Computed values

Q: What does HSE give for a B–Cr defect pair (B_{Si}–Cr_{i}) in diamond cubic elemental silicon in Fd-3m (charge +1, spin 2, about Cs symmetry, nucleus: Si with 4 Si at 2.35 to 2.36 Å, 4.81 Å from the atom with the most spin, mean of 3 alike)?
A: The spin density integrated over the atom's Voronoi cell is 0.018 electrons, the integrated s spin density inside the atomic PAW sphere is 0.002 electrons, the l = 1 component of the spin population in the atom's PAW sphere is 0.005 electrons and the d-orbital spin population in the atom's PAW sphere is 0.001 electrons.